## SnPbGe2Si16 in Pm
MACE-MPA-0 (machine-learned potential) results
arithmetic mean of the Voigt and Reuss shear moduli: 36.87 GPa
isotropic Young's modulus in the Voigt–Reuss–Hill (VRH) scheme: 94.96 GPa
largest normal-mode wavenumber at the simulation cell's Brillouin-zone center: 424.7 cm⁻¹
SnGeSi8–PbGeSi8 mixing energy (R3m endmembers as reference): 0.931 meV per atom